First-principles data

compound & space group & case & theory & remark & result \\
\hline
Mo1 S4 Zr1 & P2/m, monoclinic & - & r2SCAN & doubtful: it includes the strain energy of another functional's geometry & formation energy per atom -1.16 eV/atom \\
Bi1 Fe2 O6 Ti1 & C2/m, monoclinic & - & PBEsol & not the ground state & density of states within about 0.2 eV of the Fermi energy 0.505 states/eV per atom; spin polarization around the Fermi energy -31.30 %; max. atomic spin moment m_s 1.723 μ_B \\
ordered MgS₀.₅Se₀.₅ & R3m, rhombohedral & - & WC & doubtful: it includes the strain energy of another functional's geometry & ΔE vs. P-4m2 order 1.783 meV/atom \\
Fe3 La2 Ru3 Si4 & P2/m, monoclinic & - & PBEsol & - & density of states within about 0.4 eV of the Fermi energy 0.853 states/eV per atom; spin polarization around the Fermi energy -41.76 %; max. atomic spin moment m_s 1.380 μ_B; G_H 81.40 GPa; Hill-averaged Young's modulus 210.2 GPa \\
C1 N3 Ta2 W2 & P3m1, trigonal & - & MACE-MPA-0 (machine-learned potential) & - & volume 10.4 Å³/atom \\
Al1 Cu2 In1 O4 & P2/m, monoclinic & - & PBE & - & length of lattice vector a 5.475 Å; b-axis lattice constant 3.103 Å; unit-cell edge length c 6.043 Å; density 5.665 g/cc; mean nearest-neighbour (NN) spacing 1.910 Å; lattice angle β of the conventional cell 108.1 ° \\
Cu3Hg3P4 & P-43m & - & PET-OMAD-S (machine-learned potential) & - & volume 18.8 Å³/atom \\
Mg3 Se1 Te2 & P6₃mc, hexagonal & - & SevenNet-l3i5 (machine-learned potential) & - & G_H 13.56 GPa; Hill-averaged Young's modulus 36.07 GPa; C11 55.47 GPa; C12 29.21 GPa; C13 23.05 GPa; C33 57.00 GPa \\
Cl12 Cs4 Hf1 Sn1 & R-3m, rhombohedral & - & PBEsol & - & average electron effective mass 0.92 mₑ \\
Al2 O6 Sr1 Ti1 & R32, rhombohedral & at p = 3 GPa & r2SCAN & - & hole conductivity effective mass (directional harmonic mean) 1.330 mₑ \\
Mg2 O3 Zn1 & P-3m1, trigonal & biaxial ε_∥ = +2%, (0001) plane & PET-OMat-S (machine-learned potential) & - & volume 10.1 Å³/atom \\
GaTaC2 & R3m & - & PBE & - & density 8.221 g/cc; mean nearest-neighbour (NN) spacing 2.033 Å; length of lattice vector a 3.441 Å; unit-cell edge length c 16.23 Å; Ta-site bond length averaged over the 4 nearest neighbours 2.063 Å \\